DFT results

formula; symmetry; case; functional; remark; E_surf [J/m2]
tetragonal ZrPS(1 0 0); P4/nmm, no. 129; 7.1 Å thin film; DFT-PBEsol; -; 1.19
monoclinic ordered PdTeSe0.5S0.5(1 0 0); P21, no. 4; 12.2 Å thin film; DFT-r2SCAN; doubtful: it includes the strain energy of another functional's geometry; 0.35